DFT results

Formula	Space group	System	Functional	Remark	Result
SrCaAl2Si2O8F2	C2	-	DFT-r2SCAN	-	electron effective mass m* 0.46 m0
Hf2SnGeO8	I-4m2	-	DFT-r2SCAN	-	density 7.598 g/cm³; mean nearest-neighbour (NN) spacing 1.883 angstrom; a 6.726 angstrom; unit-cell parameter c 6.533 angstrom; mean bond length at the Ge site for 4-fold coordination 1.756 angstrom; mean bond length at the Sn site for 4-fold coordination 1.919 angstrom
Ta2Si	I4/mcm	+2.4% biaxial strain in the (110) plane	optB86b-vdW	-	N(E) within ~0.2 eV of E<sub>F</sub> 0.572 states/eV per atom
CoPd3	P4/mmm	+2% biaxial strain in the (001) plane	PBEsol+DMFT	-	largest screened d-shell local moment in the paramagnetic phase 1.896 μ_B; highest instantaneous on-site magnetic moment of the d electrons 2.024 μ_B
hexagonal SrCuPb	P6<sub>3</sub>/mmc	-	DFT-HSE06	doubtful: it relaxed to a cell whose proportions differ from the given one's by over 8%	lowest zone-centre optic mode frequency (negative when imaginary) 42.01 cm^-1
cubic Ag<sub>2</sub>AuIn	F-43m	-	DFT-HSE06	doubtful: it includes the strain energy of another functional's geometry	enthalpy of formation -0.13 eV atom⁻¹
orthorhombic Au<sub>2</sub>NaAg<sub>5</sub>	Cmmm	-	PET-MAD-S 1.6 (machine-learned potential)	-	K<sub>0</sub> 86 GPa
orthorhombic Ag<sub>8</sub>CuNi	Cmmm	-	DFT-HSE06	-	volume 16.4 A^3/atom